Computed values

DFT-r2SCAN run on Ru interstitial in a-W2C, initially placed in the largest voids and relaxed, averaged over sites (remark: this method missed its lab check; a learned potential made the glass; the glass settled further at some sites; single hops understate the barrier to diffusion) finished: minimum single-hop barrier = 1.93 eV, formation energy of the saddle-point configuration of the lowest-barrier hop, with μ_Ru = E(bulk Ru) = 2.49 eV
rev-vdW-DF2 run on CH3C(CH3)NH(ads) on W(110) finished: ΔZPE of adsorption = -0.01 eV, net charge of the adsorbed species by Bader analysis = -0.88 e, adsorption-induced work function change at a coverage of one adsorbate per 1.14 nm² = -0.58 eV, largest harmonic frequency of the adsorbed species = 3222 cm⁻¹
DFT-HSE06 run on missing O atom with 2 H atoms added, near the boundary of amorphous HfO2 on amorphous In2O3, 0.6 angstroms inside the In2O3 (amorphous) from interface 1 (remark: one site in one model; the passivant doesn't stay bonded at the defect; this method missed its lab check) finished: isotropic 115In hyperfine parameter at the most spin-polarized atom in charge state +3 = 2078.5 MHz
DFT-PBEsol run on substitutional S (Ni site) at the (111) twin boundary of NiSi in the MnP structure, solute coverage of 0.88 nm⁻² (remark: not checked against measurements) finished: most-stable-site segregation energy, bulk NiSi same-site reference, negative when bound = -1.56 eV
r2SCAN + T-matrix and Boltzmann transport run on beta-Si3N4 in P63/m, In on Si's site, charge -1, no free-carrier scattering, 1e20 defects/cm³, 300 K, relaxation-time approximation (remark: this method missed its lab check on dopants that give free carriers; the defect's scattering is probably a little low; may not be converged in the phonon mesh; this method makes the pure crystal's conductivity far too high) finished: phonon frequency at 50% cumulative lattice thermal conductivity = 2.7 THz, cutoff phonon mean free path for 50% accumulation of κ_lat = 76 nm
r2SCAN-D4//ωB97X-D3(BJ) run on removal of OH from gaseous Cr(OH)2 to leave Cr(OH) (remark: not checked against measurements) finished: BDE(0 K) = 4.04 eV
DFT-r2SCAN run on tetragonal P42/nmc Hf0.5Zr0.5O2 with Ge substituting 6.25% of the cations, fully relaxed Hf15Zr15Ge2O64 supercell, one special quasi-random structure (remark: the same calculation in r2SCAN+rVV10 missed its lab check) finished: E − E_Pca2_1 = 5.5 meV per formula unit
r2SCAN+rVV10 run on one Rh atom on free-standing monolayer 1H-MoS2 with a 21.8° tilt boundary of pentagons and heptagons, with S-S bonds (remark: not checked against measurements; assumes that the spin changes freely; leaving the opening costs more) finished: penetration barrier through the sheet from the most stable site = 1.86 eV
r2SCAN+rVV10 run on bare Si(100), with buckled dimers (p(2×2)), etch step CF4(g) → CF3 (on 1 Si) + F (on 1 Si) (CF4 breaking its C-F bond), 1.18 nm² cell (remark: not checked against measurements; a lower path may exist) finished: activation barrier relative to the adsorbed state = 1.09 eV, energy of the transition state relative to the isolated reactants = 0.89 eV, Ea,rev = 3.94 eV, overall activation barrier (maximum energy increase from any state to a subsequent one) = 1.09 eV
transition-state theory on optB88-vdW//r2SCAN+rVV10 run on bare Mo(110), MoO2Cl2 adsorbed on a full inhibitor layer of trichloro(propyl)silane (bound by Si(nPr)Cl3 → SiC3H7* + 3 Cl*; 2.0 per nm²), less one molecule per cell,, 1.54 nm² cell, gas at 10 Pa (remark: not checked against measurements; the inhibitors move aside, over an unknown barrier; the reference layer relaxed to a lower form; with estimated vibrations) finished: log10 θeq of the intact molecule at 400 °C, neglecting reactions = 0.0
DFT-PBEsol run on w-AlN:Lu with Lu at 4.17% of cation sites, 0 GPa, one Al46Lu2N48 quasirandom supercell, lowest of the unconstrained ferroelectric switching paths found, 48 formula units (remark: not checked against measurements) finished: polarisation switching barrier = 84.3 meV per formula unit
PBE0-D3(BJ)//ωB97X-D3(BJ) run on gas-phase dissociative ionization e⁻ + Mg(NH2)(OtBu) → Mg(NH2)⁺ + OtBu + 2 e⁻ (remark: not checked against measurements) finished: 0 K thermochemical threshold energy = 11.12 eV
DFT-r2SCAN run on m-phase Hf0.5Zr0.5O2 (P21/c) with a carbon content of 12.5% of all cations, fully relaxed Hf14Zr14C4O64 supercell, one special quasi-random structure (remark: not checked against measurements) finished: shortest axis of the pseudocubic unit cell = 5.141 Å, intermediate pseudocubic lattice parameter = 5.203 Å, longest pseudocubic lattice parameter = 5.343 Å
DFT-PBEsol run on α-cristobalite SiO2(101) slab bearing 4.9 single silanols (≡Si-OH) per square nanometer of surface, band of the O-H stretch of hydrogen-bonded OH bonded to Si (the higher in wavenumber of 2 such; one mode per cell) at the reacting site after the step O-H* + Hf(OMe)4 → O-Hf(OMe)3* + MeOH, 1.6 nm² surface cell (remark: not checked against measurements; the product may have lower forms; rough, from few k-points) finished: infrared intensity per cell, sum of the two in-plane polarizations = 1100 km/mol
DFT-HSE06 run on La5Pb3As in P63/mcm, r2SCAN structure (remark: its Fermi surface is small, so slight doping could change this greatly; this method found a gap on its coarse mesh, which may be false) finished: product of bulk resistivity and electron mean free path for current along a, with constant mean free path = 451 ×10⁻¹⁶ Ω m², c-axis ρ₀λ figure of merit in the constant-mean-free-path approximation = 299 ×10⁻¹⁶ Ω m², resistivity × mean free path (constant MFP, based on direction-averaged conductivity) = 385 ×10⁻¹⁶ Ω m²
r2SCAN-D4//PBE0-D3(BJ) run on the gas-phase reaction Rh(allyl)(chd) + H2 → RhH(chd) + propene, chd: 1,3-cyclohexadiene (remark: not checked against measurements; a lower saddle may have been missed; oxidative addition wasn't searched) finished: enthalpy of activation at 298 K (one step, relative to separated reactants) = 146.3 kJ mol⁻¹